Calculated properties

[r2SCAN] Cu2SF (Imma): unscreened plasma frequency = 3.37 eV, root-mean-square Fermi velocity = 3.65 ×10⁵ m/s, ρ·λ = 16.8 ×10⁻¹⁶ Ω m², plasma frequency along the direction where it is lowest = 1.50 eV, ħω_p (max) = 4.00 eV, resistivity scaling figure of merit ρλ for the best axis = 11.9 ×10⁻¹⁶ Ω m²
[r2SCAN] Zr2CoIr (Amm2): unscreened plasma frequency = 3.63 eV, root-mean-square Fermi velocity = 3.61 ×10⁵ m/s, ρ·λ = 14.4 ×10⁻¹⁶ Ω m², plasma frequency along the direction where it is lowest = 2.61 eV, ħω_p (max) = 4.09 eV, resistivity scaling figure of merit ρλ for the best axis = 11.4 ×10⁻¹⁶ Ω m²
[r2SCAN] MgNiCu2 (I4/mmm): unscreened plasma frequency = 6.44 eV, root-mean-square Fermi velocity = 7.07 ×10⁵ m/s, ρ·λ = 8.55 ×10⁻¹⁶ Ω m², plasma frequency along the direction where it is lowest = 6.22 eV, ħω_p (max) = 6.86 eV, resistivity scaling figure of merit ρλ for the best axis = 7.07 ×10⁻¹⁶ Ω m²
[r2SCAN] Y4ScMg5 (P4/mmm): unscreened plasma frequency = 3.11 eV, root-mean-square Fermi velocity = 3.27 ×10⁵ m/s, ρ·λ = 18.9 ×10⁻¹⁶ Ω m², plasma frequency along the direction where it is lowest = 2.83 eV, ħω_p (max) = 3.24 eV, resistivity scaling figure of merit ρλ for the best axis = 17.0 ×10⁻¹⁶ Ω m²
[r2SCAN] diiron silicide (P-3m1): unscreened plasma frequency = 3.20 eV, root-mean-square Fermi velocity = 4.05 ×10⁵ m/s, ρ·λ = 21.3 ×10⁻¹⁶ Ω m², plasma frequency along the direction where it is lowest = 0.59 eV, ħω_p (max) = 3.90 eV, resistivity scaling figure of merit ρλ for the best axis = 14.6 ×10⁻¹⁶ Ω m²
[r²SCAN+rVV10] FeTaSe3 (Cmc21): unscreened plasma frequency = 0.66 eV, root-mean-square Fermi velocity = 1.74 ×10⁵ m/s, ρ·λ = 215 ×10⁻¹⁶ Ω m², plasma frequency along the direction where it is lowest = 0.35 eV, ħω_p (max) = 0.90 eV, resistivity scaling figure of merit ρλ for the best axis = 133 ×10⁻¹⁶ Ω m²
[r2SCAN] Ca2Cu7Al3 (P2/m): unscreened plasma frequency = 5.76 eV, root-mean-square Fermi velocity = 6.71 ×10⁵ m/s, ρ·λ = 10.9 ×10⁻¹⁶ Ω m², plasma frequency along the direction where it is lowest = 4.88 eV, ħω_p (max) = 6.68 eV, resistivity scaling figure of merit ρλ for the best axis = 8.41 ×10⁻¹⁶ Ω m²
[r2SCAN] FePtP (P4/nmm): unscreened plasma frequency = 2.22 eV, root-mean-square Fermi velocity = 2.44 ×10⁵ m/s, ρ·λ = 27.4 ×10⁻¹⁶ Ω m², plasma frequency along the direction where it is lowest = 1.20 eV, ħω_p (max) = 2.58 eV, resistivity scaling figure of merit ρλ for the best axis = 20.6 ×10⁻¹⁶ Ω m²